Computed values

Crystal; System; Method; Remark; Result
BrF3 adsorbed on α-cristobalite SiO2(101) with 4.9 single silanols per nm²; coverage 0.61 per nm², intact; RPBE-D3//r2SCAN+rVV10; the same calculation in r2SCAN+rVV10 missed its lab check; E_ad (negative values indicate attraction to the surface) -0.69 eV
H2 adsorbed on silicon (100)-(2×1) terminated with one H per dimer atom; coverage 0.85 per nm², intact; r2SCAN+rVV10; not checked against measurements; E_ad (negative values indicate attraction to the surface) -0.04 eV
atomic N adsorbed on bare monoclinic HfO2(001); coverage 0.95 per nm²; RPBE-D3//r2SCAN+rVV10; "not checked against measurements; the surface is metastable, as it has a lower form; a bond of the surface opens"; "E_ad (negative values indicate attraction to the surface) -2.47 eV; E_ad referenced to 0.5 N2 2.59 eV"
AlCl3 adsorbed on chlorinated α-Al2O3(0001), with 5.1 terminal Cl and 5.1 bridging OH per nm²; coverage 0.73 per nm², intact; ωB97M-V//r2SCAN+rVV10; "not checked against measurements; counts from the monomer, though the vapour can be largely dimers"; E_ad (negative values indicate attraction to the surface) -0.77 eV
pyridine adsorbed on Ru(0001), with a full layer of H in fcc hollows; coverage 0.99 per nm², intact; rev-vdW-DF2; not checked against measurements; E_ad (negative values indicate attraction to the surface) -0.44 eV
SiCl4 adsorbed on fluorinated hexagonal La2O3(0001), with 15.0 F per nm²; coverage 0.83 per nm², intact; HSE06-D3//r2SCAN+rVV10; "not checked against measurements; one of several forms of this termination; the surface is metastable, as it has a lower form"; E_ad (negative values indicate attraction to the surface) -0.75 eV
Mo(N(CH3)2)4 adsorbed on Mo(110) precovered with 11.4 O per nm²; 1.75 nm² cell; r2SCAN+rVV10//rev-vdW-DF2; "the same calculation in rev-vdW-DF2 missed its lab check on clean surfaces; includes a transfer of charge that depends on the cell, and is probably overstated; an adsorbed state may be short-lived; it may split as it lands; the layer has a lower arrangement that the search missed"; adsorption energy, with more negative values meaning stronger binding -2.45 eV